| formula | system | theory | remark | result |
|---|---|---|---|---|
| bare θ-TaN(0001), ending in Ta | ordered monolayer of the thiol C18H38S (R-SH → RS* + ½ H2, R = octadecyl), 5.38 molecules per nm², 2 per cell | optB88-vdW on rev-vdW-DF2 geometries | not checked against measurements; the uncoated surface has a lower, rebuilt form | monolayer formation energy per molecule from the uncoated substrate and the vapor (negative values favorable) -4.72 eV |
| Ta(110) (clean surface) | ordered monolayer of the sulfonic acid C4H10O3S (R-SO3H → RSO3* + ½ H2, R = butyl), 3.72 molecules per nm², 2 per cell | optB88-vdW on rev-vdW-DF2 geometries | not checked against measurements | monolayer formation energy per molecule from the uncoated substrate and the vapor (negative values favorable) -3.00 eV |
| pristine (110) surface of rutile SnO2 | ordered monolayer of the carboxylic acid C12H22O2 (R-COOH → RCOO* + H*, R = undec-10-enyl, H* on a surface anion), 3.11 molecules per nm², 2 per cell | r2SCAN+rVV10 on rev-vdW-DF2 geometries | not checked against measurements; sensitive to the slab's thickness | monolayer formation energy per molecule from the uncoated substrate and the vapor (negative values favorable) -3.39 eV |
| Pt(111) (clean surface) | ordered monolayer of the phosphonic acid C12H27O3P (R-PO(OH)2 → RPO3* + H2, R = dodecyl), 4.28 molecules per nm², 2 per cell | optB88-vdW on rev-vdW-DF2 geometries | not checked against measurements | monolayer formation energy per molecule from the uncoated substrate and the vapor (negative values favorable) -1.24 eV |
| bare tetragonal SrTiO3(001), TiO2-ended | ordered monolayer of the alcohol C12H26O (R-OH → RO* + H*, R = dodecyl, H* on a surface anion), 3.3 molecules per nm², 1 per cell | rev-vdW-DF2 | not checked against measurements | monolayer formation energy per molecule from the uncoated substrate and the vapor (negative values favorable) -2.37 eV; monolayer formation energy per unit area from the uncoated surface and the gas (negative if favourable) -7.8 eV/nm² |
| bare (10-10) surface of AlN | ordered monolayer of the alcohol C4H10O (R-OH → RO* + H*, R = butyl, H* on a surface anion), 4.32 molecules per nm², 2 per cell | BEEF-vdW on rev-vdW-DF2 geometries | not checked against measurements | monolayer formation energy per molecule from the uncoated substrate and the vapor (negative values favorable) -3.15 eV |
| Ni(111) (clean surface) | ordered monolayer of the phosphonic acid C7H9O3P (R-PO(OH)2 → RPO3H* + ½ H2, R = benzyl), 3.21 molecules per nm², 1 per cell | rev-vdW-DF2 | not checked against measurements | monolayer formation energy per molecule from the uncoated substrate and the vapor (negative values favorable) -1.87 eV; monolayer formation energy per unit area from the uncoated surface and the gas (negative if favourable) -6.0 eV/nm²; bare-surface work function Φ0 5.36 eV |
| bare (100) surface of TiN | ordered monolayer of the phosphonic acid C12H24F3O3P (R-PO(OH)2 → RPO3H* + ½ H2, R = 12,12,12-trifluorododecyl), 3.2 molecules per nm², 2 per cell | BEEF-vdW on rev-vdW-DF2 geometries | not checked against measurements | monolayer formation energy per molecule from the uncoated substrate and the vapor (negative values favorable) -3.44 eV; bare-surface work function Φ0 3.14 eV |
| bare Cu(100) | ordered monolayer of the carboxylic acid C13H23F3O2 (R-COOH → RCOO* + ½ H2, R = 12,12,12-trifluorododecyl), 3.16 molecules per nm², 1 per cell | BEEF-vdW on rev-vdW-DF2 geometries | not checked against measurements | monolayer formation energy per molecule from the uncoated substrate and the vapor (negative values favorable) -1.49 eV; bare-surface work function Φ0 4.73 eV |
| bare (110) surface of RuAl | ordered monolayer of the thiol C2H6S (R-SH → RS* + ½ H2, R = ethyl), 3.99 molecules per nm², 1 per cell | rev-vdW-DF2 | not checked against measurements; r2SCAN+rVV10's magnetism here may be an artefact | monolayer formation energy per molecule from the uncoated substrate and the vapor (negative values favorable) -2.26 eV; monolayer formation energy per unit area from the uncoated surface and the gas (negative if favourable) -9.0 eV/nm²; bare-surface work function Φ0 4.95 eV |
| Al(111) (clean surface) | ordered monolayer of the sulfonic acid C18H38O3S (R-SO3H → RSO3* + ½ H2, R = octadecyl), 4.15 molecules per nm², 2 per cell | BEEF-vdW on rev-vdW-DF2 geometries | not checked against measurements; a thicker slab binds a little more weakly | monolayer formation energy per molecule from the uncoated substrate and the vapor (negative values favorable) -3.03 eV |
| bare Ag(111) | ordered monolayer of the carboxylic acid C11H5F17O2 (R-COOH → RCOO* + ½ H2, R = 1H,1H,2H,2H-perfluorodecyl), 2.32 molecules per nm², 1 per cell | rev-vdW-DF2 | not checked against measurements | monolayer formation energy per molecule from the uncoated substrate and the vapor (negative values favorable) -0.81 eV; monolayer formation energy per unit area from the uncoated surface and the gas (negative if favourable) -1.9 eV/nm²; bare-surface work function Φ0 4.78 eV |